DFT results

crystal; space group; method; remark; maximum zone-center phonon frequency (no LO-TO splitting) [cm⁻¹]
Pb2HfTiO6; Imm2; PBEsol; without LO-TO splitting; 789